1. Mn2 Mo1 Ni1 O6 (R3): r2SCAN meta-GGA (remark: doubtful) V/N 10 A^3/atom
2. C2 Cr1 N2 Ti3 (P-6m2): r2SCAN meta-GGA V/N 10 A^3/atom
3. As1 Ca1 In2 (P4/mmm): LAK V/N 26 A^3/atom
4. Ca1 La2 O6 Si1 (R-3): DFT (PBEsol) V/N 12 A^3/atom
5. Ag1 In2 Ni3 Zr2 (P-4m2), under uniaxial strain of -1.5% in the [001] direction: HSE06 hybrid DFT V/N 16 A^3/atom
6. Al1 Ca1 Ir1 Sn1 (Cmc2_1), at 2 GPa: PET-OMat-S (machine-learned potential) V/N 21 A^3/atom
7. Au8 Ni1 (I4/mmm), under uniaxial strain of -2% in the [100] direction: r2SCAN meta-GGA V/N 17 A^3/atom
8. Cr1 Mo1 O6 (P4/mmm), at 5 GPa: r2SCAN meta-GGA V/N 12 A^3/atom
9. Mg1 Ru2 Ta1 (Fm-3m): MACE-MPA-0 (machine-learned potential) V/N 15 A^3/atom
10. Ge1 Zr2 (P4/nmm): DFT (PBEsol) V/N 19 A^3/atom
11. Ga1 Hg1 N3 O6 (R3): r2SCAN meta-GGA V/N 15 A^3/atom
12. HfFe5B2 (Immm): r2SCAN meta-GGA V/N 11 A^3/atom
13. Ba2 In1 Sn1 (Cm), under uniaxial strain of -4.5% in the [100] direction: DFT (PBEsol) (remark: doubtful: it relaxed to a cell whose proportions differ from the given one's by over 8%) V/N 44 A^3/atom
14. La2 Ru2 Si1 Sn1 (P4mm): r2SCAN meta-GGA V/N 23 A^3/atom
15. S1 Se7 Sn3 V1 (P3m1): rVV10 V/N 25 A^3/atom
16. Nb3VO10 (P1), +0.8% biaxial strain in the (001) plane: r2SCAN meta-GGA V/N 12 A^3/atom